CaF6Ir (space group Fm-3m, cubic) | r2SCAN | net magnetization: 0.080 T
La2MgO6Rh (space group P-1, triclinic) | r2SCAN | net magnetization: 0.095 T | spin polarization at the Fermi level: -100 %
Cs2LiCdSb2 (space group Ibam) | r2SCAN+rVV10 | net magnetization: 0.025 T | spin polarization at the Fermi level: -6 %
BaFeH6Na (space group F-43m, cubic) | r2SCAN | net magnetization: 0.10 T
InLa3 (space group I4/mmm, tetragonal) | r2SCAN | net magnetization: 0.063 T | spin polarization at the Fermi level: 18 %
NpS6Sc3 (space group P21/m, monoclinic) | r2SCAN | net magnetization: 0.23 T
AsCrFe (space group P-62m, hexagonal) | r2SCAN | net magnetization: 0.31 T | spin polarization at the Fermi level: 60 %
PbUF6 (space group Fm-3m) | r2SCAN+U | net magnetization: 0.12 T
Ca2CuF8Sr (space group P-1, triclinic) | r2SCAN+U | net magnetization: 0.070 T
CoFeRhS4 (space group P4122, tetragonal) | r2SCAN | net magnetization: 0.20 T | spin polarization at the Fermi level: 6 %
TlYbInTe3 (space group Cmcm) | r2SCAN+rVV10 | net magnetization: 0.004 T | spin polarization at the Fermi level: -75 %
Br6GdKNa2 (space group R3, rhombohedral) | r2SCAN+rVV10 | net magnetization: 0.25 T
MnCuGaAl (space group Pmmm) | r2SCAN | net magnetization: 0.64 T | spin polarization at the Fermi level: -26 %
Br12NaPu5 (space group C2/m, monoclinic) | r2SCAN+rVV10 | net magnetization: 0.56 T | spin polarization at the Fermi level: 100 %
Cs2CuMnSe4 (space group Fddd, orthorhombic) | r2SCAN+rVV10 | net magnetization: 0.094 T | spin polarization at the Fermi level: 100 %
AlMnSr2Te5 (space group Cmc21, orthorhombic) | r2SCAN+rVV10 | net magnetization: 0.16 T | spin polarization at the Fermi level: 94 %
La5AgZn4 (space group P4/mmm) | r2SCAN | net magnetization: 0.007 T | spin polarization at the Fermi level: 4 %
Am2Cl8Fr (space group C2/m, monoclinic) | r2SCAN+rVV10 | net magnetization: 0.43 T | spin polarization at the Fermi level: 100 %
LiCa3PtO6 (space group R-3c) | r2SCAN | net magnetization: 0.088 T | spin polarization at the Fermi level: -90 %
SSe3V2 (space group P-6m2, hexagonal) | r2SCAN+rVV10 | net magnetization: 0.002 T | spin polarization at the Fermi level: 18 %
YVSi (space group P4/nmm) | r2SCAN | net magnetization: 0.12 T | spin polarization at the Fermi level: 35 %
Li4Ba2TlBi3 (space group P-4m2) | r2SCAN+rVV10 | net magnetization: 0.029 T | spin polarization at the Fermi level: 5 %
(CH3NH3)2KRuBr6 (space group P-3m1, trigonal) | r2SCAN+rVV10 | net magnetization: 0.033 T
Cr3Mn4V (space group Pmmm, orthorhombic) | r2SCAN | net magnetization: 0.28 T | spin polarization at the Fermi level: 41 %